DFT results

r2SCAN+rVV10 predicts that Cr1 Mn1 Na2 Te4 (P2/m, No. 10) has an average Bader volume of Na of 10.1 Å^3, an average Bader volume of Mn of 13.1 Å^3, an average Bader volume of Cr of 12.4 Å^3 and an average Bader volume of Te of 41.1 Å^3. r²SCAN predicts that anti-bixbyite Mg₃N₂ has an average Bader charge of Mg of 1.66 e and an average Bader charge of N of -2.50 e. r²SCAN gives Ir1 Ta1 Ti1 W1 (F4̄3m, No. 216) an average Bader charge of Ti of 1.44 e, an average Bader charge of Ta of 1.14 e, an average Bader charge of W of -0.65 e and an average Bader charge of Ir of -1.93 e. r²SCAN gives Ca1 N2 Zr1 (R3̄m, No. 166) a valence-band separation Ev1 − Ev2 of 0.00 eV. r²SCAN predicts that NaLa(SO₄)₂·H₂O (P3₁21, No. 152) has a Vzz(Na) of -0.72 ×10²¹ V/m², a quadrupole asymmetry parameter for sodium of 0.13, a magnitude of CQ(Na) of 1.80 MHz, a highest Na NQR frequency of 0.904 MHz, a Vzz(La) of 4.82 ×10²¹ V/m² and a quadrupole asymmetry parameter for lanthanum of 0.17. r²SCAN predicts that O3 Pb1 Zr1 (Amm2, No. 38) has an effective mass of electrons of 0.37 m_0. r2SCAN+U predicts that B4 Ba1 Cr3 O12 (R32, No. 155) has a ΔEf of -2.56 eV per atom. r2SCAN+rVV10 gives SrAg2GeS4 (Pmn21) an effective mass of electrons of 0.24 m_0.